trigonal RhC6N6H3 (P-31m, No. 162) was studied in GGA-PBEsol, where its hole mass (harmonic mean over directions) equals 2.749 m_e, its shear modulus (Hill average) equals 23.72 GPa, its Young's modulus (Hill average) equals 61.65 GPa, its elastic constant C11 equals 75.48 GPa and its elastic constant C12 equals 27.27 GPa.

Within GGA-PBEsol, monoclinic Li2MgNa2Te4Zn (Cm, No. 8) is found to have a hole mass (harmonic mean over directions) of 0.494 m_e.

Within r²SCAN, rhombohedral AuO2Rh (R-3m, No. 166) (shear strain of +3.6% between the [1-100] and [0001] directions) (remark: doubtful) is found to have a hole mass (harmonic mean over directions) of 2.102 m_e.

Within r²SCAN+D3(BJ), monoclinic C6H4Te4 (P21/c, No. 14) is found to have a hole mass (harmonic mean over directions) of 0.689 m_e.

monoclinic C7H8As2O2 (Cc, No. 9) was studied in r²SCAN+rVV10 (remark: doubtful), where its hole mass (harmonic mean over directions) equals 2.817 m_e.

As4SnS8 (F-43m) (at 4.5 GPa) was studied in r²SCAN, where its hole mass (harmonic mean over directions) equals 0.656 m_e and its median energy of the optical transitions equals 3.933 eV.

Within DFT-LDA, trigonal Pb3S2Te2Zn (P3m1, No. 156) (remark: doubtful) is found to have a hole mass (harmonic mean over directions) of 0.570 m_e.

Within r²SCAN, monoclinic C26H8F4N4S2 (P21/c, No. 14) (under an applied pressure of 0.5 GPa) (remark: doubtful: the result may have an error that comes from the set-up or the analysis) is found to have a hole mass (harmonic mean over directions) of 4.087 m_e.

hexagonal HLaS (P-6m2, No. 187) (under an applied pressure of 6 GPa) was studied in GGA-PBEsol, where its hole mass (harmonic mean over directions) equals 0.389 m_e.

Within GGA-PBEsol, orthorhombic O5TiW (Pmc21, No. 26) (remark: doubtful) is found to have a hole mass (harmonic mean over directions) of 1.716 m_e.

orthorhombic sulfur(IV) oxide (SO2) (Aea2, No. 41) (under an applied pressure of 1 GPa) was studied in r²SCAN+D3(BJ), where its hole mass (harmonic mean over directions) equals 1.691 m_e.

Within PBEsol+U, Ba3ZnP2O (P4/mmm) is found to have a hole mass (harmonic mean over directions) of 0.315 m_e.

triclinic C6H8B2O4 (P-1, No. 2) (-1.2% equibiaxial strain in (010)) was studied in r²SCAN+D3(BJ) (remark: doubtful), where its hole mass (harmonic mean over directions) equals 1.519 m_e.

Within BEEF-vdW, Sc2Se3 (Fddd) (+3% uniaxial strain along [001]) is found to have a hole mass (harmonic mean over directions) of 0.359 m_e, an energy relative to the unstrained cell of 5.272 meV/atom and a uniaxial stress, positive in tension of 2.286 GPa.

Within TASK, monoclinic AgTe2Y (C2/m, No. 12) is found to have a hole mass (harmonic mean over directions) of 0.349 m_e.

IrN2 (P21/c) (-0.75% biaxial strain in the (100) plane) was studied in r²SCAN, where its hole mass (harmonic mean over directions) equals 0.398 m_e and its mean in-plane stress, positive in tension equals -7.219 GPa.

Within HSE, CaSF (C2/m) (remark: doubtful) is found to have a hole mass (harmonic mean over directions) of 4.257 m_e.

Within BEEF-vdW, rhombohedral C5P4 (R3c, No. 161) is found to have a hole mass (harmonic mean over directions) of 2.030 m_e.

Within GLLB-SC, trigonal S2Se2SnZr (P3m1, No. 156) (-1.2% equibiaxial strain in (0001)) is found to have a hole mass (harmonic mean over directions) of 0.377 m_e.

Within DFT-LDA, SrBa2Te3 (P-3m1) (on the lattice of SrPb2Te3) is found to have a hole mass (harmonic mean over directions) of 0.304 m_e.

monoclinic C5H8O3S2 (P21/c, No. 14) was studied in r²SCAN+D3(BJ) (remark: doubtful), where its hole mass (harmonic mean over directions) equals 3.722 m_e.

Within GGA-PBEsol, K2MnCl4Br2 (I4/mmm) (+2.4% uniaxial strain along [001], other dimensions held) (remark: doubtful) is found to have a hole mass (harmonic mean over directions) of 1.255 m_e.

KNaPH (P3m1) was studied in r²SCAN+D3(BJ), where its hole mass (harmonic mean over directions) equals 1.069 m_e.

monoclinic Ba2LaO6Ta (C2/m, No. 12) (+0.5% axial strain in the [100] direction) was studied in GGA-PBEsol (remark: doubtful), where its hole mass (harmonic mean over directions) equals 1.466 m_e.